According to r2SCANh, Ba4HfTi3O12 [R-3m] has a theoretical lowest direct bandgap of 3.47 eV, a theoretical Eg^SOC of 3.47 eV, a mass per unit volume of 6.33 g/cm³ and a ΔE vs. competing phases of 23 meV/atom. At the hybrid DFT (HSE06) level, HgHfF6 [R-3] shows a theoretical lowest direct bandgap of 6.13 eV. According to DFT (r2SCAN), NdZn₃As₃ [P6₃/mmc, hexagonal] (remark: 4f levels left out) has a theoretical lowest direct bandgap of 0.78 eV. According to hybrid DFT (HSE06), InAsF₆ [R-3m, rhombohedral] has a theoretical lowest direct bandgap of 4.90 eV. At the DFT (r2SCAN) level, Li₂FeTe₂ [Ibam, orthorhombic] shows a theoretical lowest direct bandgap of 1.01 eV. According to hybrid DFT (HSE06), Li6CuAsS2 [P63/mmc] has a theoretical lowest direct bandgap of 1.65 eV. According to hybrid DFT (HSE06), Cu₂ZnTiS₄ [I-42m, tetragonal] has a theoretical lowest direct bandgap of 1.87 eV. At the hybrid DFT (HSE06) level, CaMg₂As₂ [P-3m1, trigonal] shows a theoretical lowest direct bandgap of 2.42 eV. According to hybrid DFT (HSE06), SrCaP₄O₁₂ [C2, monoclinic] has a theoretical lowest direct bandgap of 7.41 eV, a mass per unit volume of 2.82 g/cm³ and a ΔE vs. competing phases of 24 meV/atom. At the hybrid DFT (HSE06) level, LuHfTaO₆ [Pc, monoclinic] shows a theoretical lowest direct bandgap of 5.60 eV. According to hybrid DFT (HSE06), cubic Cs₂SnBr₆ has a theoretical lowest direct bandgap of 2.36 eV and a theoretical Eg^SOC of 2.25 eV. At the hybrid DFT (HSE06) level, Bi(OH)F₂ [P2₁2₁2₁, orthorhombic] shows a theoretical lowest direct bandgap of 5.47 eV. At the hybrid DFT (HSE06) level, Cs₂MnTe₂ [Ibam, orthorhombic] shows a theoretical lowest direct bandgap of 3.35 eV. At the hybrid DFT (HSE06) level, CsAu5Te3 [P21/m] shows a theoretical lowest direct bandgap of 1.25 eV. Measurements on AlP (F-43m) find a smallest direct gap of 3.62 eV. According to hybrid DFT (HSE06), AlP [R3m] has a theoretical lowest direct bandgap of 3.54 eV. According to hybrid DFT (HSE06), Cs₂GeBr₄ [I4/mmm, tetragonal] has a theoretical lowest direct bandgap of 1.79 eV. According to HSEsol, Ba₂CaMg₃P₄ [P-4m2, tetragonal] has a theoretical lowest direct bandgap of 1.54 eV, a mass per unit volume of 3.43 g/cm³ and a ΔE vs. competing phases of 113 meV/atom. At the hybrid DFT (HSE06) level, KLuS2 [R-3m] shows a theoretical lowest direct bandgap of 4.22 eV. At the DFT (r2SCAN) level, KPbTaTcO₆ [F-43m, cubic] shows a theoretical lowest direct bandgap of 1.06 eV. At the hybrid DFT (HSE06) level, NiBrCl₂ [P2/m, monoclinic] shows a theoretical lowest direct bandgap of 1.65 eV. According to DFT (PBE), Li₂BeF₄ [Fd-3m, cubic] has a theoretical lowest direct bandgap of 8.73 eV. At the hybrid DFT (HSE06) level, RbBr₃ [R-3m, rhombohedral] shows a theoretical lowest direct bandgap of 3.29 eV. According to hybrid DFT (HSE06), KRhSn2S6 [P-31m] has a theoretical lowest direct bandgap of 3.04 eV. At the DFT (r2SCAN) level, RbI₇ [R3m, rhombohedral] (NM calculation) shows a theoretical lowest direct bandgap of 1.98 eV.